Calculated properties

When F trapped at a vacancy of N in Ta2N [P-31m] (the lowest of the inequivalent N sites) is calculated with r2SCAN+rVV10 on rescaled r2SCAN geometries (remark: not checked against measurements; includes the vacancy's move to another kind of site), the common logarithm of the vacancy content per matrix atom that puts half of the F in F–vacancy complexes at 100 °C is -12.7, the common logarithm of the vacancy content per matrix atom that puts half of the F in F–vacancy complexes at 400 °C is -7.3 and the common logarithm of the vacancy content per matrix atom that puts half of the F in F–vacancy complexes at 800 °C is -4.8.
We ran r2SCAN+rVV10 on rescaled r2SCAN geometries on F bound to the Al vacancy in AlNi [Pm3̄m] (remark: not checked against measurements; the lone vacancy reconstructs, with one Ni atom moved from its own site to a site of Al) and found that its common logarithm of the vacancy content per matrix atom that puts half of the F in F–vacancy complexes at 100 °C is -27.8, its common logarithm of the vacancy content per matrix atom that puts half of the F in F–vacancy complexes at 400 °C is -15.6 and its common logarithm of the vacancy content per matrix atom that puts half of the F in F–vacancy complexes at 800 °C is -9.9.
We ran RPBE on the bound vacancy–fluorine pair in Ni [Fm3̄m] (FM) (remark: not checked against measurements) and found that its common logarithm of the vacancy content per matrix atom that puts half of the F in F–vacancy complexes at 100 °C is -34.9, its common logarithm of the vacancy content per matrix atom that puts half of the F in F–vacancy complexes at 400 °C is -20.2 and its common logarithm of the vacancy content per matrix atom that puts half of the F in F–vacancy complexes at 800 °C is -13.4.
We ran PBEsol on rescaled r2SCAN geometries on F bound to the N vacancy in Ti₂N [P4₂/mnm] (remark: not checked against measurements) and found that its common logarithm of the vacancy content per matrix atom that puts half of the F in F–vacancy complexes at 100 °C is -12.6, its common logarithm of the vacancy content per matrix atom that puts half of the F in F–vacancy complexes at 400 °C is -6.9 and its common logarithm of the vacancy content per matrix atom that puts half of the F in F–vacancy complexes at 800 °C is -4.2.
When F bound to the Ni vacancy in Ni₃Si [Pm3̄m] is calculated with r2SCAN+rVV10 on rescaled r2SCAN geometries (remark: not checked against measurements), the common logarithm of the vacancy content per matrix atom that puts half of the F in F–vacancy complexes at 100 °C is -32.7, the common logarithm of the vacancy content per matrix atom that puts half of the F in F–vacancy complexes at 400 °C is -18.6 and the common logarithm of the vacancy content per matrix atom that puts half of the F in F–vacancy complexes at 800 °C is -12.1.
We ran RPBE on rescaled r2SCAN geometries on F bound to the Si vacancy in Mo₃Si [Pm3̄n] (remark: not checked against measurements) and found that its common logarithm of the vacancy content per matrix atom that puts half of the F in F–vacancy complexes at 100 °C is -42.4, its common logarithm of the vacancy content per matrix atom that puts half of the F in F–vacancy complexes at 400 °C is -23.9 and its common logarithm of the vacancy content per matrix atom that puts half of the F in F–vacancy complexes at 800 °C is -15.3.
When F bound to the Si vacancy in CoSi [P2₁3] is calculated with RPBE on rescaled r2SCAN geometries (remark: not checked against measurements), the common logarithm of the vacancy content per matrix atom that puts half of the F in F–vacancy complexes at 100 °C is -43.3, the common logarithm of the vacancy content per matrix atom that puts half of the F in F–vacancy complexes at 400 °C is -24.3 and the common logarithm of the vacancy content per matrix atom that puts half of the F in F–vacancy complexes at 800 °C is -15.5.
We ran PBEsol on rescaled r2SCAN geometries on F bound to the Al vacancy in Al₂Au [Fm3̄m] (remark: not checked against measurements; it has a very soft mode at the vacancy, so its vibrations are rough) and found that its common logarithm of the vacancy content per matrix atom that puts half of the F in F–vacancy complexes at 100 °C is -12.5, its common logarithm of the vacancy content per matrix atom that puts half of the F in F–vacancy complexes at 400 °C is -7.1 and its common logarithm of the vacancy content per matrix atom that puts half of the F in F–vacancy complexes at 800 °C is -4.5.